At the rev-vdW-DF2//r2SCAN+rVV10 level, Si(OEt)4 adsorbed on amorphous SiO2 with 4.1 OH per nm² (coverage 0.69 per nm², intact) (remark: the same calculation in r2SCAN+rVV10 missed its lab check; one small patch, and a learned potential made the glass; the surface is metastable, as it has a lower form) shows an adsorption energy (negative if bound) of -1.45 eV.